Calculated properties

r2SCAN+rVV10 on r2SCAN geometries predicts that one impact of a neutral 25 eV Ar atom on fluorinated m-HfO2(-111) (18.3 F nm⁻²) after 2.3 nm⁻² O → 2 F exchanges (normal incidence, b(F) = 1.32 Å and b(Hf) = 0.56 Å, with F 1.0 Å above and Hf 0.5 Å below the top, Ts = 0 K) (remark: not checked against measurements; one trajectory, not a mean; too near zero to tell its sign) has an energy of the relaxed post-impact slab and all outgoing species at rest, relative to the initial slab plus the isolated projectile of 0.14 eV.